Calculated properties

cubic spinel cadmium indium oxide
functional: GGA-PBEsol
cell parameter a: 9.209 Å
measured: a = 9.167 Å (spinel)

AuCuSb2 [P-3m1], Co substituting for Cu, 1 in 9
functional: GGA-PBEsol
cell parameter a: 4.267 Å
c-axis lattice parameter: 5.267 Å
average distance from the dopant site to its 8 nearest neighbors: 2.648 Å
volumetric strain based on volume per atom: -0.698 %

monoclinic ordered Sn0.25Si0.75 [#12], substitutional aluminum impurity at the tin site, 1 in 8
functional: GGA-PBE
cell parameter a: 15.23 Å
lattice parameter b: 3.928 Å
c-axis lattice parameter: 7.058 Å
average distance from the dopant site to its 4 nearest neighbors: 2.517 Å
volumetric strain based on volume per atom: -1.450 %

La3Si2 [P4/mbm], Bi substituting for Si, 1 in 12
functional: GGA-PBEsol
cell parameter a: 7.901 Å
c-axis lattice parameter: 4.374 Å
avg. dopant–NN distance: 2.802 Å
volumetric strain based on volume per atom: 1.959 %